Formula, Space group, Functional, Remark, Highest-frequency Γ mode without LO–TO splitting [cm-1]
Zn₃S₂Te, "P6₃mc, No. 186", PBEsol, without LO-TO splitting, 333